Computed values

We ran LDA on PdGa2 (Fm-3m) and found that its formation enthalpy is -0.46 eV/atom.